{"compound": "the gas-phase dissociative ionization e⁻ + AlHI → AlI⁺ + H + 2 e⁻", "method": "B2GP-PLYP-D3(BJ)//ωB97X-D3(BJ)", "remark": "not checked against measurements", "thermodynamic threshold (T = 0 K) [eV]": 10.14}
{"compound": "diethylzinc (DEZ) adsorbed on a bare Ta(110) slab", "system": "coverage 0.81 per nm², reacted: split into ZnC2H5 (on Ta) and C2H5 (on Ta), 1 Zn-C bond opened", "method": "vdW-DF2", "remark": "the same calculation in r2SCAN+rVV10 missed its lab check; other products may be lower", "reactive adsorption energy from the gas (negative if exothermic) [eV]": -1.75}
{"compound": "β-Si₃N₄(0001) with 6.0 NH₂ and 6.0 NH per nm² and atomic O adsorbed", "system": "surface coverage 0.67 /nm²", "method": "r2SCAN+rVV10", "remark": "at best metastable, as a reacted form is lower in r2SCAN+rVV10", "min. d(O–N), adsorbate O to surface N [Å]": 1.40, "length of the shortest N-H···O H-bond, measured from the surface H atom to the acceptor [Å]": 1.72}
{"compound": "zinc-blende gallium monophosphide", "system": "Sb_P, charge q = 0, n_def = 1×10²⁰ cm⁻³", "method": "r2SCAN + T-matrix and Boltzmann transport", "remark": "this method missed its lab check", "lattice thermal conductivity at 300 K with a boundary scattering length of 20 nm [W/(m·K)]": 6.49, "lattice thermal conductivity at 300 K with a boundary scattering length of 100 nm [W/(m·K)]": 13.8, "lattice thermal conductivity at 300 K with a boundary scattering length of 1000 nm [W/(m·K)]": 25.1}
{"compound": "OH-terminated amorphous HfO₂ (6.7 OH nm⁻²)", "system": "reaction O-H* + HfCl4 → O-HfCl3* + HCl at a full inhibitor layer of aniline (bound by aniline + OH* → C6H6N* + H2O; 4.2 per nm²), less one molecule per cell,, simulation cell cross-section 1.19 nm²", "method": "optB88-vdW//r2SCAN+rVV10", "remark": "not checked against measurements; one patch of a glass that a learned potential made", "reaction energy including product desorption, relative to the separated reactants [eV]": -0.61}
{"compound": "Th at the Σ5 (310)[001] symmetric tilt grain boundary in fcc Ir", "system": "substituting on the most open Ir site, one solute atom per 0.94 nm²", "method": "r²SCAN", "remark": "this method missed its lab check", "E_seg vs. substitutional solute in bulk Ir (E_seg < 0: segregation favored) [eV]": -3.96}
{"compound": "the reaction AlHBr2* → AlHBr* + Br* on Mo(110)", "method": "RPBE//rev-vdW-DF2", "remark": "the saddle is mainly another motion than the bond's breaking", "forward activation barrier from the adsorbed reactant [eV]": 0.08, "apparent activation barrier, referenced to the gas-phase reactant [eV]": -1.88}
{"compound": "non-crystalline In–Ga–Zn oxide with [In]:[Ga]:[Zn] = 4:2:3", "system": "Ga atom (bonded to 4 O; 2.42 Å from the defect) at an O vacancy (charge +2; the missing O was bonded to 1 In, 1 Ga and 1 Zn; nearest metals Zn at 2.1 Å, Ga at 2.4 Å, In at 2.5 Å, In at 3.0 Å and Zn at 3.0 Å)", "method": "r²SCAN", "remark": "such values missed their lab check; a learned potential made the glass", "⁷¹Ga C_Q [MHz]": 31.2, "quadrupolar asymmetry parameter ηQ": 0.53}
{"compound": "NiSi (MnP-type), (111) twin boundary, Cl on Ni site", "system": "solute coverage of one atom per 1.14 nm²", "method": "RPBE", "remark": "not checked against measurements; the cut leaves faces that lie above the crystal's plain ones", "Δ(2γ_int) per solute atom in the Rice-Wang model, solute in the as-cleaved position (negative = embrittling) [eV]": -4.22}
{"compound": "zinc-blende aluminium arsenide", "space_group": "F4̄3m", "system": "Hᵢ, charge state +1, free-carrier scattering neglected, defect concentration 1 × 10²⁰ cm⁻³", "method": "PBEsol (partly with r2SCAN force constants) + T-matrix and Boltzmann transport", "remark": "the same calculation in r2SCAN missed its lab check on dopants that give free carriers; the defect's scattering is probably a little low; rough, as an atom is too loosely held to be harmonic", "⟨τph-def⁻¹⟩ at 0.5 THz (IFC perturbation only) [ns⁻¹]": 28, "⟨τph-def⁻¹⟩ at 1 THz (IFC perturbation only) [ns⁻¹]": 110, "⟨τph-def⁻¹⟩ at 1.5 THz (IFC perturbation only) [ns⁻¹]": 61, "⟨τph-def⁻¹⟩ at 2 THz (IFC perturbation only) [ns⁻¹]": 41, "⟨τph-def⁻¹⟩ at 3 THz (IFC perturbation only) [ns⁻¹]": 45, "⟨τph-def⁻¹⟩ at 4 THz (IFC perturbation only) [ns⁻¹]": 35}
{"compound": "wurtzite GaN with Y on 16.7% of the cation sites", "system": "(0001) film at +3% biaxial strain, one quasi-random Ga40Y8N48 cell, uniform polarization reversal through the layered hexagonal structure", "method": "r2SCAN+rVV10", "remark": "not checked against measurements", "energy barrier for polarization reversal [meV per formula unit]": 321.4, "energy difference between the reversed and initial states at fixed dopant positions [meV per formula unit]": 0.2}
{"compound": "amorphous In-Ga-Zn oxide (In:Ga:Zn = 2:1:2)", "system": "O atom (neighbours Zn at 1.96 Å (which has 4 O), In at 2.08 Å (5 O), In at 2.09 Å (6 O); 3.01 Å from the defect) at an O vacancy (charge 0; the missing O was bonded to 1 In and 2 Ga; nearest metals Ga at 1.6 Å, Ga at 1.6 Å, In at 2.7 Å, Ga at 3.2 Å and Zn at 3.3 Å), 1 eV broadening, energy scale calibrated to ZnO's measured peak", "method": "r2SCAN with a full core hole", "remark": "such values missed their lab check; a learned potential made the glass", "oxygen K-edge XAS onset (0.25 Mb cross-section threshold) [eV]": 531.20, "spectral centroid Ec of the oxygen K-edge absorption in the range 528 to 548 eV [eV]": 538.32, "energy of the 1st of 2 peaks in the oxygen K-edge X-ray absorption spectrum [eV]": 532.4, "O K-edge photoabsorption peak location (no. 2 of 2) [eV]": 537.9}
{"compound": "bare α-quartz SiO2(0001), closed by siloxane bridges", "system": "band of the antisymmetric C-H stretch of CH3 bonded to N (the highest in wavenumber of 4 such; one mode per cell) at the reacting site after the step Hf(NEtMe)4 → Hf(NEtMe)3* + NEtMe*, supercell cross-section 1.4 nm²", "method": "r2SCAN+rVV10", "remark": "not checked against measurements; the product may have lower forms", "infrared band strength per cell for out-of-plane polarisation [km/mol]": 2.1}
{"compound": "hexagonal lanthanum(III) oxide", "system": "Znᵢ", "method": "DD-RSH-CAM", "remark": "a lower state may be missing; a further charge may be stable; this method missed its lab check", "most positive thermodynamically stable charge state [e]": 2}
{"compound": "4H-carborundum", "system": "Ni_Si, 4H polytype, charge +1, spin 1/2, on the hexagonal site of Si, about Cs symmetry, nucleus: C with 4 Si at 1.88 to 1.89 Å, 4.75 Å from the atom with the most spin", "method": "PBEsol on HSE06 geometries", "carbon-13 contact hyperfine coupling [MHz]": 7.55, "¹³C anisotropic hyperfine parameter b (A∥ = a + 2b) [MHz]": 2.41, "Voronoi atomic spin population ρ [electrons]": 0.022}
{"compound": "gaseous AlMe(OAc)⁻", "system": "anion of: (acetato)(methyl)aluminium", "method": "ωB97M-V//ωB97X-D3(BJ)", "spin multiplicity of the ground state": 1}
{"compound": "wet-etch reaction in which liquid water breaks the Si-Si bond of silicon modeled as a Si(OH)₃-SiH₃ cluster", "system": "no further explicit waters, etchant at 1 mol/L, direct path with no adduct", "method": "ωB97M-V/SMD//B3LYP-D4", "remark": "this method missed its lab check", "Gibbs energy of activation at 25 °C taken as the largest increase from the reactants or any preceding minimum [kJ mol⁻¹]": 146.6, "log₁₀(k_TST/s⁻¹) per bond (pure H₂O, 25 °C)": -12.9}
{"compound": "ferroelectric o-phase (Pca21) Hf₀.₅Zr₀.₅O₂ (001) layer between two grounded V-terminated VN (111) contacts", "system": "8 cation planes thick, ordered alloy, rock-salt VN strained to fit the film, abrupt single-domain model, polarization counted from cubic fluorite, planes counted from the interface that the polarization points away from", "method": "r2SCAN+rVV10", "remark": "not checked against measurements", "LDOS at EF (cation plane 1) [per eV per cation]": 0.10, "LDOS at EF (cation plane 2) [per eV per cation]": 0.0045, "LDOS at EF (cation plane 3) [per eV per cation]": 0.00045, "LDOS at EF (cation plane 4) [per eV per cation]": 4e-05, "LDOS at EF (cation plane 5) [per eV per cation]": 5.8e-05, "LDOS at EF (cation plane 6) [per eV per cation]": 0.00063}
{"compound": "amorphous InGaZnO₄ cooled from the melt at 3 K/ps", "system": "O atom (neighbours Ga at 1.83 Å (which has 4 O), Zn at 1.89 Å (3 O), Zn at 1.97 Å (4 O); 2.54 Å from the defect) at an O vacancy holding one H (charge -1; as H on metal; the missing O was bonded to 1 Ga and 2 Zn; nearest metals Ga at 1.8 Å, Zn at 2.0 Å, Zn at 2.7 Å, Ga at 3.0 Å and Ga at 3.3 Å)", "method": "HSE06 ΔSCF on r2SCAN geometries", "remark": "not checked against measurements; a learned potential made the glass; metals trap two of the electrons, and in HSE06 such forms are almost never as stable as charge +1; includes a lasting rearrangement of the glass; without the cell's charged background, about 0.2 eV higher per unit of positive charge", "O 1s BE shift vs. mean O BE of the defect-free film [eV]": -0.45}
{"compound": "trigonal GaIY", "space_group": "P3̄m1", "system": "relaxed using the r2SCAN functional", "method": "HSE", "remark": "without dispersion, so weakly bound layers or chains may lie too far apart; its Fermi surface is small, so slight doping could change this greatly", "product of bulk resistivity and electron mean free path for current along a, with constant mean free path [×10⁻¹⁶ Ω m²]": 126, "resistivity–mean free path product for transport along c, constant-λ approximation [×10⁻¹⁶ Ω m²]": 385, "resistivity-mean free path product ρλ in the constant-λ approximation (from the orientationally averaged conductivity) [×10⁻¹⁶ Ω m²]": 163}
{"compound": "bare Ru(0001)", "system": "reaction HfCp(NMe2)3 → C11H22HfN3* + H* (by C-H scission; HfCp(NMe2)3 = (cyclopentadienyl)tris(dimethylamido)hafnium) at a full inhibitor layer of 1-hexyne (bound by BuCCH → C6H9* + ½ H2; 6.3 per nm²), less one molecule per cell,, 1.57 nm² cell, gas at 10 Pa", "method": "transition-state theory on rev-vdW-DF2//r2SCAN+rVV10", "remark": "not checked against measurements; from a constrained structure, not a true saddle; with estimated vibrations", "Arrhenius activation energy for reaction from the adsorbed state (250 °C) [eV]": 5.26, "log10 of the forward rate constant from the adsorbed state (s⁻¹) at 250 °C": -42.3, "log10 of the reaction probability per impingement at T = 250 °C": -57.5}
{"compound": "rutile germanium oxide", "space_group": "P4₂/mnm", "system": "Ga_Ge-Hᵢ complex, charge 0, C1 symmetry, local vibrational mode: the highest of 3, mainly a stretch of O-H", "method": "PBEsol at r2SCAN's lattice", "harmonic frequency [cm⁻¹]": 3091}
{"compound": "amorphous Al2O3 with 7.2 OH per nm²", "system": "N atom (bonded to 2 H and C, and to Al of the surface) of intact adsorbed aniline, coverage 0.90 per nm²", "method": "PBEsol ΔSCF on r2SCAN+rVV10 geometries", "remark": "one small patch, and a learned potential made the glass; the surface is metastable, as it has a lower form", "N 1s core ionization energy (relative to the vacuum level of the surface with no adsorbate, calibrated using one experimental peak) [eV]": 406.10}
{"compound": "polar orthorhombic (Pca21) ZrO₂ with La on 12.5% of the cation sites and compensating vacancies on 3.12% of the O sites", "system": "(001)-oriented film, ε = +2% (biaxial), one Zr₂₈La₄O₆₂ special quasirandom structure, monodomain, x1 along the long cell axis, x3 along P referenced to fluorite", "method": "r²SCAN", "remark": "not checked against measurements; the polar phase is strongly distorted", "elastic stiffness coefficient c11 (Voigt notation) [GPa]": 178, "elastic stiffness coefficient c22 (Voigt notation) [GPa]": 313, "elastic stiffness coefficient c33 (Voigt notation) [GPa]": 313, "elastic stiffness coefficient c23 (Voigt notation) [GPa]": 107, "elastic stiffness coefficient c13 (Voigt notation) [GPa]": 55, "elastic stiffness coefficient c12 (Voigt notation) [GPa]": 46}
{"compound": "reaction Si(CH3)(OCH(CH2N(CH3)2)(CH3))* → dmap* + SiCH3* on Cu(111)", "system": "dmap: 1-dimethylamino-2-propoxide", "method": "optB88-vdW//rev-vdW-DF2", "remark": "not checked against measurements", "ΔEr (each adsorbed species calculated separately) [eV]": 0.76}
{"compound": "In-Zn-O in the amorphous phase (In:Zn at. ratio 5:1)", "system": "In atom (bonded to 5 O; 2.84 Å from the defect) at interstitial H (charge -1; as a hydroxyl; nearest metals Zn at 2.5 Å, In at 2.6 Å, In at 2.8 Å, In at 2.9 Å and In at 2.9 Å)", "method": "r²SCAN", "remark": "such values missed their lab check, which had only other elements; a learned potential made the glass; it may ionize in a larger cell; metals trap two of the electrons, and in HSE06 such forms are almost never as stable as charge +1; includes a lasting rearrangement of the glass; the sign means little, as η is near 1", "¹¹⁵In nuclear quadrupole coupling constant (C_Q) [MHz]": -327, "quadrupolar asymmetry parameter ηQ": 0.96}
{"compound": "tetragonal ZrO₂:Sc,Nb (P42/nmc, 3.12% Sc and 3.12% Nb relative to all cations)", "system": "stress-free, Zr₃₀ScNbO₆₄ SQS supercell, one configuration", "method": "r²SCAN", "remark": "not checked against measurements", "shortest lattice parameter of the pseudocubic cell [Å]": 5.088, "second-longest pseudocubic lattice parameter [Å]": 5.089, "pseudocubic long-axis length [Å]": 5.225}
{"compound": "elementary step CF₄* + * → CF₃* + F* on Rh(111)", "method": "rev-vdW-DF2", "remark": "this method missed its lab check", "forward activation barrier from the adsorbed reactant [eV]": 2.05, "apparent activation barrier, referenced to the gas-phase reactant [eV]": 1.89}
{"compound": "non-crystalline In–Ga–Zn oxide with [In]:[Ga]:[Zn] = 2:1:1", "system": "Zn atom (neighbours O at 1.83, 1.87, 1.96 and 2.31 Å; nearest metal Zn at 2.80 Å; 2.4 Å from the defect) at interstitial H (charge +1; as a hydroxyl; nearest metals Zn at 2.4 Å, Ga at 2.5 Å, In at 2.7 Å, Zn at 2.8 Å and Ga at 3.1 Å)", "method": "r2SCAN ΔSCF", "remark": "not checked against measurements; a learned potential made the glass; without the cell's charged background, about 0.2 eV higher per unit of positive charge", "Zn 2p BE shift vs. mean Zn BE of the defect-free film [eV]": 0.22}
{"compound": "bare (110) face of NiAl", "system": "MoO2Cl2 adsorbed, simulation cell cross-section 0.92 nm²", "method": "r2SCAN+rVV10", "remark": "a structure isn't fully relaxed", "supercell dipole moment change due to adsorption, positive when the positive end points to the vacuum [e Å]": -0.17, "work-function shift on adsorption [eV]": 0.33, "zero-point energy (ZPE) contribution to the adsorption energy [eV]": 0.01, "ΔS_ads^harm at 250 °C, 1 bar [J/(mol K)]": -201}
{"compound": "gas-phase electron-impact dissociative ionization e + GaF(NH₂) → Ga(NH₂)⁺ + F + 2e", "method": "r2SCAN-D4//ωB97X-D3(BJ)", "remark": "not checked against measurements", "thermodynamic threshold (T = 0 K) [eV]": 12.21}
{"compound": "W_Ga + H near the interface of amorphous HfO₂ on amorphous InGaZnO₄", "system": "in the amorphous InGaZnO₄, 2.8 Å away from interface 1", "method": "r²SCAN", "remark": "one site in one model; includes a wider rearrangement of the stack; an unsure charge correction; not checked against measurements", "H binding energy with EF at the valence band edge of a-InGaZnO₄ (free-atom reference, positive = bound) [eV]": 5.35, "binding energy of H relative to a free H atom (positive if bound), Fermi level at midgap of amorphous InGaZnO₄ [eV]": 4.59, "binding energy Eb referenced to an isolated H atom, positive for a bound state, for the Fermi level at the conduction band minimum of amorphous InGaZnO₄ [eV]": 3.84}